DFT-PBEsol gives TaAg3 (P4/mmm) (remark: doubtful: two programs disagree under PBEsol) an index of refraction at 589 nm of 2.814 and an Im(ñ) at 193 nm of 1.741. DFT-r2SCAN predicts that Ca4GeTe3S2 (P1) (remark: doubtful: two programs disagree under PBEsol) has an index of refraction at 589 nm of 3.009. DFT-PBEsol gives Heusler TiFe2Sn (Fm-3m) (remark: doubtful: two programs disagree under PBEsol) an index of refraction at 589 nm of 3.889, an Im(ñ) at 589 nm of 3.115 and an Im(ñ) at 193 nm of 1.841. DFT-PBEsol predicts that MoWFe6Si4 (I4/mmm) (remark: doubtful: two programs disagree under PBEsol) has an index of refraction at 589 nm of 3.800, an Im(ñ) at 589 nm of 3.437 and an Im(ñ) at 193 nm of 2.032. DFT-PBEsol gives PdAuCu2Sn2 (Imma) an index of refraction at 589 nm of 1.855 and an Im(ñ) at 193 nm of 1.849. DFT-PBEsol gives VMn2Ga (Fm-3m) (remark: doubtful: two programs disagree under PBEsol) an index of refraction at 589 nm of 5.459, an Im(ñ) at 589 nm of 4.010 and an Im(ñ) at 193 nm of 2.067. DFT-PBEsol gives ordered Zr0.75Ti0.25O2 (Pm) (remark: doubtful: two programs disagree under PBEsol) an index of refraction at 589 nm of 2.314. DFT-r2SCAN predicts that Ta7Ag (Im-3m) (remark: doubtful: two programs disagree under PBEsol) has an index of refraction at 589 nm of 2.797, an Im(ñ) at 589 nm of 3.812 and an Im(ñ) at 193 nm of 2.726. HSE06+D3(BJ) predicts that SiSbS3 (R-3) (remark: doubtful) has an index of refraction at 589 nm of 3.617. DFT-r2SCAN predicts that Sb_P (site 3 of 3) in Ca2AgCu3P4 (P-4m2) (25% Sb doping) (remark: doubtful) has an index of refraction at 589 nm of 2.910. DFT-r2SCAN gives Ar_i (q = 0) in LiRhSe2 (P-3m1) (supercell of 36 atoms) (remark: doubtful) an index of refraction at 589 nm of 3.771 and an Im(ñ) at 193 nm of 1.573. HSE03 predicts that MoSiGe (P3212) (remark: doubtful) has an index of refraction at 589 nm of 5.476 and an Im(ñ) at 589 nm of 2.781.